Computed values

Calculations on the gas-phase reaction WCl(OH)5 → W(OH)5 + Cl with PBE0-D3(BJ) yield a W-Cl distance to the leaving ligand in the reactant of 2.430 Å, a total Wiberg-Mayer bond order to the leaving ligand of 0.62, a relaxed force constant of the bond that breaks of 129 N/m, a Bader charge on the leaving ligand in the reactant of -0.64 e and an electronic dissociation energy to unrelaxed fragments of 410 kJ/mol.